Task: estimate the r2SCAN+rVV10 result for bis(cyclopentadienyl)ruthenium adsorbed on a full inhibitor layer of trimethoxy(propyl)silane (bound by Si(nPr)(OMe)3 → SiC6H15O3* + ½ H2; 1.9 per nm²) on clean Ru(0001) (in-plane cell area 1.57 nm²) (remark: not checked against measurements).
Answer: ΔE_ads for the molecularly adsorbed state (negative = stable) -0.73 eV

Task: estimate the optB88-vdW//r2SCAN+rVV10 result for dichlorobis(cyclopentadienyl)hafnium adsorbed on a full inhibitor layer of (dimethylamino)trimethylsilane (bound by SiMe3(NMe2) + H* → SiC3H9* + C2H7N; 2.8 per nm²) on a-SiO₂ with an OH site density of 4.1 sites/nm² (in-plane cell area 1.45 nm²) (remark: not checked against measurements; one patch of a glass that a learned potential made; the slab has a lower form).
Answer: ΔE_ads for the molecularly adsorbed state (negative = stable) -0.85 eV